| compound | method | remark | distance to the nearest W atom (at the easiest hop's saddle) [Å] | height above the clean surface's outermost atom (at the easiest hop's saddle) [Å] | Bader charge (at the easiest hop's saddle) [e] | magnitude of its Hirshfeld spin moment (at the easiest hop's saddle) [μB] |
|---|---|---|---|---|---|---|
| isolated Ru adatom on W(110) with 25% Ga in the top layer | r2SCAN+rVV10 | the added element's arrangement is assumed | 2.25 | 1.47 | -0.46 | 0.77 |